DFT results

zirconium titanium zinc nitride (ZrTi₂ZnN) in P4/mmm / DFT-r2SCAN / ρλ along the worst axis 19.9 ×10⁻¹⁶ Ω m² / current spin polarization -55 %
Pd2Se in C2/c / DFT-r2SCAN / ρλ along the worst axis 14.3 ×10⁻¹⁶ Ω m²
Pt-Sn-Bi compound Pt₂SnBi in Pmmn / DFT-r2SCAN / ρλ along the worst axis 16.2 ×10⁻¹⁶ Ω m²
Ca-Pd-Sn-Bi compound Ca₃PdSn₃Bi₂ in P6̄2m / r2SCAN+rVV10 / ρλ along the worst axis 24.8 ×10⁻¹⁶ Ω m²
La-Ag-Au compound LaAgAu in P6̄m2 / DFT-r2SCAN / ρλ along the worst axis 17.7 ×10⁻¹⁶ Ω m²
Y-Pt-Au compound Y₅PtAu₂ in Pbam / DFT-r2SCAN / ρλ along the worst axis 45.0 ×10⁻¹⁶ Ω m²
Sc-Pt-Ga compound ScPtGa₂ in Cmcm / DFT-r2SCAN / ρλ along the worst axis 22.0 ×10⁻¹⁶ Ω m²
Sc-Co-Al compound Sc₄Co₅Al in P4/mmm / DFT-r2SCAN / ρλ along the worst axis 155 ×10⁻¹⁶ Ω m²
barium nickel arsenide (BaNi₂As₂) in C2/c / DFT-r2SCAN / ρλ along the worst axis 25.6 ×10⁻¹⁶ Ω m²
LaAgIn2 in Cmcm / DFT-r2SCAN / ρλ along the worst axis 40.9 ×10⁻¹⁶ Ω m²
Ag7In2Ga2 in C2/m / DFT-r2SCAN / ρλ along the worst axis 16.6 ×10⁻¹⁶ Ω m²
copper nickel selenide (CuNiSe₄) in P2₁/c / DFT-r2SCAN / ρλ along the worst axis 27.2 ×10⁻¹⁶ Ω m²
Hf5N2 in C2/c / DFT-r2SCAN / ρλ along the worst axis 27.3 ×10⁻¹⁶ Ω m²
Ca-La-Ru compound Ca₂LaRu in Cmcm / r2SCAN+rVV10 / ρλ along the worst axis 35.0 ×10⁻¹⁶ Ω m²
Mg-Cu-Au compound Mg₂CuAu₉ in P4/mmm / DFT-r2SCAN / ρλ along the worst axis 10.3 ×10⁻¹⁶ Ω m²
Sc-Rh-Pd compound Sc₈RhPd₂ in C2/m / DFT-r2SCAN / ρλ along the worst axis 41.0 ×10⁻¹⁶ Ω m²